Simulation summary

According to rev-vdW-DF2, the surface reaction Si₂H₆(a) → 2 SiH₃(a) on Si-terminated Mo₃Si (110) precovered with 5.9 I per square nanometre (supercell area of 1.35 nm²) (remark: this method missed its lab check on clean surfaces' barriers; the layer rearranges into a higher form than its reference, and a lower one may exist; it binds differently on the clean surface; the clean surface's value is doubtful) has a change in apparent activation energy relative to the clean surface, both measured from the gas phase of 3.08 eV.
According to RPBE//rev-vdW-DF2, the reaction Rh(EtCp)(cod)* + O* → Rh(cyclo[CCH2CH2CHCHCH2CH2CH])(EtCp)* + OH* on Rh(211) precovered with 7.9 O per nm² (1.78 nm² cell, cod: 1,5-cyclooctadiene) (remark: the barrier may be too high, as the path starts above the reactants' lowest state; the surface itself rearranges; it binds differently on the clean surface; the clean surface's cell may differ in width) has a change in apparent activation energy relative to the clean surface, both measured from the gas phase of 1.97 eV.
According to RPBE//rev-vdW-DF2, the reaction Mo((CH₃)₃CN)2(N(CH₃)₂)2* → Mo((CH₃)₃CN)2(CH₃NCH₂)(N(CH₃)₂)* + H* on Mo(110) precovered with 5.7 CH₃ per nm² (supercell area of 1.75 nm²) (remark: getting through the layer probably has a higher barrier; it binds differently on the clean surface) has a change in apparent activation energy relative to the clean surface, both measured from the gas phase of 5.39 eV.
At the rev-vdW-DF2 level, HCOOH* decomposition to CHOH* + O* over Ir(111) in the presence of coadsorbed ethylcyclopentadienyl (EtCp) at 1.2 nm⁻² (supercell area of 1.61 nm²) (remark: this method missed its lab check on clean surfaces' barriers; the clean surface's cell may differ in width) shows a change in apparent activation energy relative to the clean surface, both measured from the gas phase of -0.07 eV.